Computed values

Formula	Case	Theory	Remark	Zn 2p3/2 core-level binding energy (CLBE, from the surface's pre-adsorption vacuum level, aligned to one measured peak) [eV]
hydroxylated wurtzite ZnO(0001) (5.6 bridging OH/nm²)	Zn atom (in C2H5Zn; bonded to C, and to 2 O of the surface) of reacted ZnEt2 (split into C2H5Zn (on O) and C2H5 (on Zn)), coverage = 0.92/nm2	PBEsol ΔSCF on r2SCAN+rVV10 geometries	its lab check passed, but had no case like this; the slab has an unscreened polarization field; the slab's own field lowers the top's lines by roughly 0.2 eV against the substrate's; its calibration, in a metal, may not carry over; other products may be lower	1024.81